{"formula": "CF2/Si(100)-(2×1) with NH2 and H on opposite ends of each dimer and every NH2 on the same side of the row", "case": "not dissociated, surface concentration 0.85E14 cm-2", "xc": "rev-vdW-DF2//r2SCAN+rVV10", "remark": "not checked against measurements; at best metastable, as a reacted form is lower in r2SCAN+rVV10", "adsorption energy (negative if bound) [eV]": -0.75}
{"formula": "gaseous SiCl3OCH(CH2N(CH3)2)(CH3)", "case": "p = 10 Pa, p(N2) = 100 Pa", "xc": "unimolecular rate theory on CCSD(T)//PBE0-D3(BJ)", "remark": "the same calculation in ωB97M-V missed its lab check on main-group rates; faster routes may be missing", "log10(k_tot/s⁻¹) for one-step unimolecular decomposition at 100 °C": -19.1, "log10(k_tot/s⁻¹) for one-step unimolecular decomposition at 200 °C": -12.0, "log10(k_tot/s⁻¹) for one-step unimolecular decomposition at 300 °C": -7.4, "log10(k_tot/s⁻¹) for one-step unimolecular decomposition at 400 °C": -4.1, "T(k_tot = 0.01 s⁻¹) for one-step unimolecular decomposition [°C]": 470}